First-principles data

r²SCAN run on NbNiPt in Pma2 finished: enthalpy of formation = -0.33 eV/atom
HSE run on GeTe5 in Cmcm (remark: doubtful: it includes the strain energy of another functional's geometry) finished: enthalpy of formation = 0.21 eV/atom
r2SCAN+D3(BJ) run on In₅GaSe₆ in Cm finished: enthalpy of formation = -0.66 eV/atom
PET-OMAD-S (machine-learned potential) run on Ca₂ZnTe₃ in Immm finished: enthalpy of formation = -1.08 eV/atom
GGA-PBEsol run on CsCl-type neptunium monotelluride finished: enthalpy of formation = -0.30 eV/atom
r²SCAN run on Hf₂Ti₃Fe in R3̄m finished: enthalpy of formation = -0.02 eV/atom
DFT-LDA run on Cr₄AlGa in P4/nmm (remark: doubtful: it includes the strain energy of another functional's geometry) finished: enthalpy of formation = -0.09 eV/atom
HSE run on BiSb₃Te₆ in C2/c (remark: doubtful: it includes the strain energy of another functional's geometry) finished: enthalpy of formation = 0.04 eV/atom